| Crystal | Symmetry | Case | Theory | Result |
|---|---|---|---|---|
| trigonal InAl5As3Sb3 | P3m1 | -1.5% equibiaxial strain in (11-20), other strain components zero | PET-OMAD-S (machine-learned potential) | energy relative to the unstrained cell 5.212 meV/atom; mean in-plane stress, positive in tension -2.140 GPa |
| rhombohedral ordered Ga0.8Al0.2P0.2As0.8 | R3m | -1.5% (0001) biaxial strain | PET-OMat-S+D3(BJ) (machine-learned potential) | energy relative to the unstrained cell 5.067 meV/atom; mean in-plane stress, positive in tension -2.479 GPa |
| D019 Fe3Sn | P63/mmc | -2.4% biaxial strain in the (0001) plane | MACE-MPA-0 (machine-learned potential) | energy relative to the unstrained cell 9.733 meV/atom; mean in-plane stress, positive in tension -4.892 GPa |
| hexagonal RbScTe2 | P63/mmc | +1.6% (0001) biaxial strain | MS2 | energy relative to the unstrained cell 2.961 meV/atom; mean in-plane stress, positive in tension 0.954 GPa |
| triclinic ZnTiO3 | P-1 | +2% (001) biaxial strain | r2SCAN meta-GGA | energy relative to the unstrained cell 4.425 meV/atom; mean in-plane stress, positive in tension 2.498 GPa |
| trigonal Sc3In2GaN6 | P3m1 | under +1.12% shear between [1-100] and [0001] | r2SCAN meta-GGA | energy relative to the unstrained cell 0.304 meV/atom; shear stress 0.608 GPa |
| monoclinic I2Br | C2 | ε_[010] = +3%, uniaxial | DFT-LDA | energy relative to the unstrained cell 0.152 meV/atom; uniaxial stress, positive in tension 0.087 GPa |
| Sr2Ru4Ge2AsP | Amm2 | +2% biaxial strain in the (100) plane | GGA-PBEsol | energy relative to the unstrained cell 8.786 meV/atom; mean in-plane stress, positive in tension 3.684 GPa |